Simulation summary

Compound	Case	Theory	Remark	¹¹⁵In quadrupolar coupling constant C_Q [MHz]
low-density amorphous InGaZnO₄ (4.75 g/cm³)	In atom (bonded to 5 O; to 4 O without the defect; 3.20 Å from the defect) at interstitial H (charge -1; as a hydroxyl; nearest metals Zn at 2.6 Å, In at 2.7 Å, Ga at 2.7 Å, Zn at 2.8 Å and Ga at 2.9 Å)	HSE06 on r2SCAN geometries	such values missed their lab check, which had only other elements; a learned potential made the glass; metals trap two of the electrons, and in HSE06 such forms are almost never as stable as charge +1; includes a lasting rearrangement of the glass	-159